Simulation summary

According to HSE06, P vacancy in In3AlP4 (P-43m) (remark: further charges may be stable) has a transition level above valence band (+3/+1) of 0.33 eV, a transition level below conduction band (+3/+1) of 1.67 eV, a transition level above valence band (+1/-1) of 1.31 eV and a transition level below conduction band (+1/-1) of 0.69 eV.
At the r2SCAN with HSE06 band edges level, Ga-site La in GaN shows a transition level above valence band (+1/0) of 0.34 eV and a transition level below conduction band (+1/0) of 2.86 eV.
According to r2SCAN with HSE06 band edges, O-site F in Sm(SeO3)Cl (Pnma) (site 4c at 0.25 0.25 0.81) (remark: further charges may be stable; 4f levels left out) has a transition level above valence band (+1/0) of 2.77 eV, a transition level below conduction band (+1/0) of 3.27 eV, a transition level above valence band (0/-1) of 3.34 eV and a transition level below conduction band (0/-1) of 2.70 eV.
According to HSE06, an interstitial H atom in garnet-type Ca3In2Si3O12 has a transition level above valence band (+1/-1) of 4.06 eV and a transition level below conduction band (+1/-1) of 1.61 eV.
At the HSE06 level, Si on Ga's site in CuAu-ordered GaAlN2 (P-4m2) shows a transition level above valence band (+1/0) of 4.12 eV and a transition level below conduction band (+1/0) of 0.05 eV.
At the HSE06 level, a F vacancy in BaGeF6 (R-3m) shows a transition level above valence band (+1/0) of 5.50 eV, a transition level below conduction band (+1/0) of 3.06 eV, a transition level above valence band (0/-1) of 5.67 eV and a transition level below conduction band (0/-1) of 2.90 eV.
At the r2SCAN with HSE06 band edges level, a N vacancy in Zn4P6ON12 (I-43m) (remark: further charges may be stable) shows a transition level above valence band (+1/-1) of 3.00 eV and a transition level below conduction band (+1/-1) of 1.64 eV.
At the DD-RSH-CAM level, Ca-site Li in Ca2ZrO4 (Pbam) (remark: further charges may be stable) shows a transition level above valence band (+1/0) of 1.33 eV, a transition level below conduction band (+1/0) of 5.62 eV, a transition level above valence band (0/-1) of 1.84 eV and a transition level below conduction band (0/-1) of 5.10 eV.